DFT results

With r²SCAN+D3(BJ), we obtain for a neutral Vac_Ca center in calcium diazenide in I4/mmm (24 atoms per supercell) a DOS near E_F (about ±0.4 eV) of 0.443 states/eV per atom.
Calculations on a neutral vanadium antisite on the W site (site 2 of 3) in S8VW3 in Pmm2 (vs. pure elements, 24 atoms/cell) with PBE+D3(BJ) yield a formation energy E_f of 0.00 eV.
With PBE, we obtain for a Mg_In center in InTl in R-3m (on 1 of 16 sublattice sites) an a of 3.470 Å, a cell length c of 16.84 Å, a mean dopant-site bond length (CN = 12) of 3.415 Å and a ΔV_atom/V_atom of -0.744 %.
Calculations on MgLa2TiO6 in P21/c with LDA (remark: doubtful: it includes the strain energy of another functional's geometry) yield a formation energy from the elements of -3.54 eV per atom.